Simulation summary

## HgZn7Te8 [Pm, monoclinic], +3% biaxial strain in (010), no Poisson relaxation
r2SCAN results
hole effective mass mh* harmonically averaged over directions: 0.215 m_0
strain energy per atom: 17.28 meV per atom
mean biaxial stress (tension positive): 3.010 GPa